tetragonal BeCd3S4 (I-42m), (1 0 0) surface, 5.6 Å thick film | r²SCAN+rVV10 | calculated smallest direct gap: 0.808 eV
orthorhombic KAg3Cl5F (Amm2) | PBEsol | energy of formation: -0.85 eV/atom
GaAlSe3, neutral Al-on-Ga antisite in a sheet, 30-atom cell | HSE06 (remark: doubtful) | electron affinity: 4.25 eV
hexagonal Ag3Al (P-6m2), (11-20) surface, 7.2 Å thick film | PBEsol | surface energy: 1.19 J/m2
tetragonal MgHf4In5 (P4/mmm), neutral In-on-Mg antisite defect (In_Mg), 40-atom simulation cell, with respect to the elemental phases | SevenNet-0 (machine-learned potential) | defect formation energy: 0.28 eV
monoclinic Pb6Se5Te (C2/m), (0 1 0) surface, 19.6 Å thick film | r2SCAN | electron affinity: 4.02 eV
rhombohedral magnesium bismuthide (R-3c), (0001) surface, 14.3 Å thick film | MS-PBEl (remark: doubtful: it includes the strain energy of another functional's geometry) | surface energy: 0.33 J/m2
Sr2TiRuO6 (Fm-3m) | HSE06 | largest spin moment on one atom: 1.512 μB
rhombohedral ordered PbSe0.5Te0.5 (R3m), (11-20) surface, 4.3 Å thick film | HSEsol (remark: doubtful: it includes the strain energy of another functional's geometry) | surface energy: 0.28 J/m2
cubic Y2ZnAl (Fm-3m), (1 1 0) surface, 7.5 Å thick film | r²SCAN+D3(BJ)-ATM+SOC (remark: doubtful) | density of states within about 0.2 eV of the Fermi level: 0.676 states/eV per atom
Hf2Sb (I4/mmm), Cd substituting for Sb, 1 in 16 | r2SCAN | density of states within about 0.4 eV of the Fermi level: 0.677 states/eV per atom
FeAuSb4 (P21/c), (010) surface, 9.6 Å film | PBEsol | density of states within about 0.2 eV of the Fermi level: 0.448 states/eV per atom
orthorhombic BaMg2Au (Cmcm), (0 0 1) surface, 16.8 Å thick film | PBEsol+D3 (remark: doubtful: it includes the strain energy of another functional's geometry) | surface energy: 0.96 J/m2
Fe5Ga (C2/m), (100) surface, 13.8 Å film | r2SCAN | net moment: 2.20 μB/atom
tetragonal MgMnAu2 (P4/mmm), (1 1 0) surface, 11.3 Å thick film | mBEEF | work function: 4.40 eV
In5GaSe3S3 (Cm), sheet, 2 layers | rev-vdW-DF2 | ionization energy: 5.88 eV
NaInSi2O6 clinopyroxene, (0 0 1) surface, 5.1 Å thick film | HSE06 | surface energy: 1.29 J/m2
hexagonal barium nickelate (P63mc) | HSE12 | calculated smallest direct gap: 3.606 eV
triclinic W2Mo8AlNi (P-1) | SevenNet-l3i5 (machine-learned potential) | bulk modulus: 232 GPa
tetragonal aluminum nitride (P42/mnm), (1 1 0) surface, 5.6 Å thick film | HLE17 | electron affinity: 4.57 eV; vs lab value: AlN (P63mc): electron affinity = 1.9 eV
Cs2Ca2PSb (P4mm) | PET-OMat-S (machine-learned potential) | elastic constant C44: 6.34 GPa | Poisson's ratio (Hill average): 0.252 | longitudinal speed of sound in a polycrystal: 2.952 km/s | transverse speed of sound in a polycrystal: 1.701 km/s | elastic Debye temperature: 164.7 K
monoclinic GdCuS2 (P21/c), (1 0 0) surface, 12.5 Å thick film | HSE12s | net moment: 1.75 μB/atom
tetragonal TiMnSb (P4/nmm) | GAM | elastic constant C33: 168.3 GPa | elastic constant C44: 15.85 GPa | Poisson's ratio (Hill average): 0.294 | longitudinal speed of sound in a polycrystal: 4.488 km/s | transverse speed of sound in a polycrystal: 2.422 km/s | elastic Debye temperature: 313.1 K
tetragonal SmSF (P4/nmm) | r2SCAN | density of states within about 0.4 eV of the Fermi level: 0.848 states/eV per atom | spin polarisation near the Fermi level: 92.18 % | largest spin moment on one atom: 5.128 μB